| crystal | system | functional | remark | result |
|---|---|---|---|---|
| Ir(111), with a quarter layer of O in fcc hollows (2×2) | F atom (bonded to N; one of 3 alike) of intact adsorbed NF3, coverage 0.98 per nm² | r²SCAN ΔSCF on r²SCAN+rVV10 geometries | its lab check passed, but had no case like this; at best metastable, as a reacted form is lower | F 1s core-electron binding energy (CEBE) from EF on a scale anchored to one measured line 685.88 eV |
| W(110) (clean surface) | F atom (in F3Si; bonded to Si) of reacted SiF4 (split into F3Si (on W) and F (on W)), coverage = 0.88/nm2 | RPBE ΔSCF on r²SCAN+rVV10 geometries | its lab check passed, but had no case like this; other products may be lower | F 1s core-electron binding energy (CEBE) from EF on a scale anchored to one measured line 685.80 eV |
| nitrided SiO₂ layer on (001)-oriented Si | added F atom (bonded to 1 Si at 1.60 Å; 0.1 Å into the amorphous SiO2 from the interface) at a Si dangling bond (backed by three Si) with added F (charge 0; 0.6 Å into the Si from the interface) in a stack | r²SCAN ΔSCF on HSE06 geometries | atoms' shifts narrowly missed their lab check; one small model of the interface | E_VBM(Si) − ECL(F 1s), calibrated to one experimental line 685.27 eV |
| Ru(0001), with a quarter layer of O in hcp hollows (2×2) | F atom (bonded to B; one of 2 alike) of intact adsorbed BF3, coverage 0.99 per nm² | PBEsol ΔSCF on r²SCAN+rVV10 geometries | its lab check passed, but had no case like this | F 1s core-electron binding energy (CEBE) from EF on a scale anchored to one measured line 685.23 eV |
| hydroxylated monoclinic HfO₂ (1̄11) facet with 2.3 terminal OH and 2.3 μ-OH groups per nm² | F atom (bonded to Hf, and to Hf of the surface; one of 2 alike) of intact adsorbed HfF4, coverage = 0.76/nm2 | r²SCAN ΔSCF on r²SCAN+rVV10 geometries | its lab check passed, but had no case like this | F 1s BE (vs. E_vac of the adsorbate-free surface, one-point calibration to experiment) 690.55 eV |
| amorphous Al₂O₃ surface at a coverage of 7.2 OH per nm² | F atom (bonded to 2 Al of the surface) of reacted XeF2 (split into Xe (with no bond to the surface) and 2 × F (on Al)), coverage = 0.90/nm2 | r²SCAN ΔSCF on r²SCAN+rVV10 geometries | its lab check passed, but had no case like this; one small patch, and a learned potential made the glass; the surface is metastable, as it has a lower form; other products may be lower | F 1s BE (vs. E_vac of the adsorbate-free surface, one-point calibration to experiment) 690.06 eV |
| clean anatase TiO₂(101) surface | F atom (in F5Mo; bonded to Mo; F-Mo 1.85 Å) of reacted MoF6 (split into F5Mo (on O and Ti) and F (on Ti)), coverage = 0.86/nm2 | PBEsol ΔSCF on r²SCAN+rVV10 geometries | its lab check passed, but had no case like this; other products may be lower | F 1s BE (vs. E_vac of the adsorbate-free surface, one-point calibration to experiment) 690.26 eV |
| (101)-oriented α-cristobalite SiO₂ with surface concentrations of 2.4 × 10¹⁴ OSi(CH3)3/cm² and 2.4 × 10¹⁴ OH/cm² | F atom (bonded to Hf; one of 4 alike) of intact adsorbed HfF4, coverage = 0.61/nm2 | r²SCAN ΔSCF on r²SCAN+rVV10 geometries | its lab check passed, but had no case like this; one of several forms of this termination | F 1s BE (vs. E_vac of the adsorbate-free surface, one-point calibration to experiment) 690.17 eV |